DFT results

Within r2SCAN, tetragonal Pt4Ge in No. 139 is found to have a calculated electronic band gap of 0.0 eV.

triclinic Au4Ag12Te7Se in No. 1 was studied in HSE06 with spin-orbit coupling, where its calculated electronic band gap equals 0.4 eV.

Within r2SCAN+rVV10, rhombohedral copper antimony ditelluride in No. 166 is found to have a calculated electronic band gap of 0.0 eV.

Within r2SCAN, monoclinic AlGe in No. 13 is found to have a calculated electronic band gap of 0.0 eV.